{"compound": "CsSi", "space_group": "I4₁/acd", "system": "biaxially strained by +1.5% in the (100) plane", "method": "DFT-PBEsol", "hole mass (harmonic mean over directions) [m_e]": 1.206, "energy relative to the unstrained cell [meV/atom]": 1.300, "mean in-plane stress, positive in tension [GPa]": 0.401}
{"compound": "NaInI2O6", "space_group": "Pc", "system": "+1.5% biaxial strain in the (001) plane, other dimensions held", "method": "DFT-PBEsol", "remark": "doubtful", "hole mass (harmonic mean over directions) [m_e]": 1.251}
{"compound": "In₃B₄N₇", "space_group": "Cm", "system": "2 GPa", "method": "rVV10", "hole mass (harmonic mean over directions) [m_e]": 1.541}
{"compound": "WHfO₅", "space_group": "I4mm", "method": "r2SCAN+rVV10", "remark": "doubtful", "hole mass (harmonic mean over directions) [m_e]": 1.566}
{"compound": "TiHfPbSrO₆", "space_group": "Pmm2", "method": "DFT-PBEsol", "hole mass (harmonic mean over directions) [m_e]": 0.548}
{"compound": "TiHfSr₂O₆", "space_group": "P4/mmm", "system": "biaxially strained by +1.5% in the (110) plane", "method": "DFT-PBE", "hole mass (harmonic mean over directions) [m_e]": 1.317, "energy relative to the unstrained cell [meV/atom]": 6.599, "mean in-plane stress, positive in tension [GPa]": 5.141}
{"compound": "BaO₂", "space_group": "Pnma", "system": "4.5 GPa", "method": "DFT-r2SCAN", "remark": "doubtful", "hole mass (harmonic mean over directions) [m_e]": 2.397}
{"compound": "PbTiBa₂O₆", "space_group": "Amm2", "method": "DFT-PBEsol", "remark": "doubtful", "hole mass (harmonic mean over directions) [m_e]": 1.271}
{"compound": "ordered Ga₁.₅Al₀.₅O₃", "space_group": "Cm", "system": "uniaxially strained by +1% along [010]", "method": "DFT (LDA)", "hole mass (harmonic mean over directions) [m_e]": 4.000}
{"compound": "La2ScAlO6", "space_group": "C2/m", "method": "mBJ", "hole mass (harmonic mean over directions) [m_e]": 1.624}
{"compound": "BaSrTi2O6", "space_group": "Fm-3m", "system": "-0.5% uniaxial strain along [110]", "method": "DFT-PBE", "remark": "doubtful", "hole mass (harmonic mean over directions) [m_e]": 1.182}
{"compound": "AlB5N3Sb3", "space_group": "C2", "method": "PBE+D3(BJ)", "hole mass (harmonic mean over directions) [m_e]": 0.317}
{"compound": "anti-Ruddlesden-Popper Ca₄P₂O", "system": "biaxially strained by +1.5% in the (110) plane", "method": "GLLB-SC", "hole mass (harmonic mean over directions) [m_e]": 0.526}
{"compound": "MgHgSeTe", "space_group": "R3m", "method": "PBE+D3(BJ)", "remark": "doubtful: the gap is so narrow that the bands may be inverted", "hole mass (harmonic mean over directions) [m_e]": 0.091}
{"compound": "InTl₂I₃", "space_group": "Cmmm", "method": "LAK", "hole mass (harmonic mean over directions) [m_e]": 0.401}
{"compound": "ZrSi₂O₆", "space_group": "C222", "system": "4 GPa", "method": "BLYP", "remark": "doubtful", "hole mass (harmonic mean over directions) [m_e]": 1.843}
{"compound": "Ti₂PbSrO₆", "space_group": "I4mm", "method": "DFT-PBEsol", "hole mass (harmonic mean over directions) [m_e]": 0.952}
{"compound": "ordered Ga₀.₂₅Al₀.₇₅P", "space_group": "Cc", "method": "DFT (LDA)", "hole mass (harmonic mean over directions) [m_e]": 0.293}
{"compound": "H₂O", "space_group": "P4₂nm", "system": "+3.6% strain along [001], no Poisson relaxation", "method": "rev-vdW-DF2", "hole mass (harmonic mean over directions) [m_e]": 2.468, "energy relative to the unstrained cell [meV/atom]": 0.247, "uniaxial stress, positive in tension [GPa]": 1.228}
{"compound": "Ti₂SiO₆", "space_group": "C2", "system": "uniaxially strained by -1% along [001]", "method": "DFT-PBEsol", "remark": "doubtful", "hole mass (harmonic mean over directions) [m_e]": 2.157}
{"compound": "B₅P₃As₂", "space_group": "R3m", "system": "under biaxial strain of +3% in the (0001) plane, other dimensions fixed", "method": "DFT-PBEsol", "hole mass (harmonic mean over directions) [m_e]": 0.266, "energy relative to the unstrained cell [meV/atom]": 27.41, "mean in-plane stress, positive in tension [GPa]": 11.14}
{"compound": "ordered In₁.₅Al₀.₅O₃", "space_group": "R3", "method": "DFT-PBEsol", "remark": "doubtful", "hole mass (harmonic mean over directions) [m_e]": 2.501}
{"compound": "SnRbCsBr₂Cl₄", "space_group": "I4̄m2", "method": "DFT-PBE", "remark": "doubtful: the differences between the cells may be largely numerical noise or rounding", "hole mass (harmonic mean over directions) [m_e]": 1.620}
{"compound": "defect chalcopyrite Al₂CdTe₄", "space_group": "I4̄", "system": "biaxially strained by +3% in the (001) plane", "method": "RPBE+D3", "hole mass (harmonic mean over directions) [m_e]": 0.318}